First-principles data

Ti5NbC2 [Pm, monoclinic] by r²SCAN -> DOS within ~0.2 eV of E_F 0.689 states/eV per atom
MgY2Ni4Si3 [P-4m2], +0.5% biaxial strain in the (110) plane by GGA-PBEsol -> DOS within ~0.2 eV of E_F 0.663 states/eV per atom, energy difference ΔE with respect to the unstrained lattice 0.454 meV/atom, mean in-plane stress (negative in compression) 0.982 GPa
Ba3Au4In2 [C2/m], -0.8% uniaxial strain along [010] by GGA-PBEsol -> DOS within ~0.2 eV of E_F 0.665 states/eV per atom, energy difference ΔE with respect to the unstrained lattice 0.150 meV/atom, σ_uniaxial (tensile > 0) -0.237 GPa
TaZnGa2 [P4/mmm, tetragonal], on the lattice of TaZnAl2 by HSE06 -> DOS within ~0.2 eV of E_F 0.458 states/eV per atom
LaYSbAs [R3m, rhombohedral] by WC -> DOS within ~0.2 eV of E_F 0.150 states/eV per atom
Sr2Pd3Sb4 [P-4m2, tetragonal], on the lattice of Sr2Ni3Sb4 by PBEsol+SOC -> DOS within ~0.2 eV of E_F 0.353 states/eV per atom
Zr2MoAg [P4/mmm, tetragonal] by HSE06 -> DOS within ~0.2 eV of E_F 0.578 states/eV per atom, mean magnitude of the group velocity on the Fermi surface 5.468 10⁵ m/s
ordered Sn0.5Ge0.125Si0.375 [Cm, monoclinic], +1.6% biaxial strain in the (001) plane, other dimensions held by GGA-PBEsol -> DOS within ~0.2 eV of E_F 0.067 states/eV per atom, energy difference ΔE with respect to the unstrained lattice 5.298 meV/atom, mean in-plane stress (negative in compression) 2.035 GPa
Sc2InSe [R-3m] by OFR2 -> DOS within ~0.2 eV of E_F 0.554 states/eV per atom, mean magnitude of the group velocity on the Fermi surface 3.846 10⁵ m/s
ordered LaAs0.8Sb0.2 [I4/mmm, tetragonal], +0.75% biaxial strain in the (001) plane by SG4 -> DOS within ~0.2 eV of E_F 0.104 states/eV per atom, energy difference ΔE with respect to the unstrained lattice 1.715 meV/atom, mean in-plane stress (negative in compression) 1.288 GPa
HfCoNiSi3 [R3m, rhombohedral], +1.5% biaxial strain in the (0001) plane, other dimensions held by vdW-DF -> DOS within ~0.2 eV of E_F 0.358 states/eV per atom
IrAg7 [Fm-3m, cubic] by LDA (VWN) -> DOS within ~0.2 eV of E_F 0.419 states/eV per atom